First-principles data

## (001)-oriented TlTaS3 surface [Pnma], outermost layer S, subsurface Tl
r²SCAN results
tensile surface stress averaged over directions: 0.1 N/m